At the r2SCAN meta-GGA level, the Mo-Ni-Zn compound MoNi2Zn (P4/mmm) shows a formation enthalpy of -0.13 eV per atom.

According to PBEsol+DMFT, the magnesium cobalt boride MgCo2B2 (I4/mmm) has a largest local d moment surviving at long times in the paramagnet of 0.055 Bohr magnetons, a max. d-shell μ_inst of 1.374 Bohr magnetons and a quasiparticle mass enhancement factor m*/mb of 1.234.

At the MS-PBEl level, the potassium iron sulfide KFe2S2 (I4/mmm) (remark: doubtful: it includes the strain energy of another functional's geometry) shows a formation enthalpy of -0.50 eV per atom.

At the PET-OMAD-S (machine-learned potential) level, niobia (C2/m) (+2.25% [100]/[010] shear strain) shows an elastic strain energy of 0.905 meV/atom and a σ_shear of 0.718 GPa.